DFT results

Compound, Case, Theory, Remark, Bader charge of Hf (ground state) [e], "Bader charge of Hf (with the core hole, counting its charge) [e]"
"HfO₂ (amorphous, 6.7 surface OH per nm²)", "surface Hf atom (bonded to 6 O, and to Cl of the adsorbate; 3.2 Å below the adsorbate-free surface's top heavy atom) beside reacted SiMeCl3 (split into CH3Cl2Si (on O) and Cl (on Hf)), surface coverage 0.84 nm⁻²", r²SCAN on r²SCAN+rVV10 geometries, "one small patch, and a learned potential made the glass; other products may be lower", 2.63, 2.75